Computed values

FeTiO3 in P-1 | r²SCAN+U+rVV10 | ΔE_f: -2.60 eV/atom; vs expt.: FeTiO3 (ilmenite, R-3): formation enthalpy = -1233.3 kJ/mol (298 K)
CaTiO3 in R-3 | r²SCAN+rVV10 | ΔE_f: -3.45 eV/atom; vs expt.: CaTiO3 (orthorhombic perovskite, Pnma): formation enthalpy = -1660.6 kJ/mol (298 K)
Ta3Te4 in P63/m | r²SCAN+rVV10 | ΔE_f: -0.35 eV/atom
PbMg7Zn24O32 in P1 | r²SCANh | ΔE_f: -1.90 eV/atom